Formula & Symmetry & System & Functional & Result \\
\hline
CrPd₆Zn & No. 123 & spins parallel & BEEF-vdW & total magnetic moment per atom 0.27 μB/atom \\
TaGe & No. 198 & - & revTPSS & N(E) within ~0.2 eV of E_F 0.316 states/eV per atom \\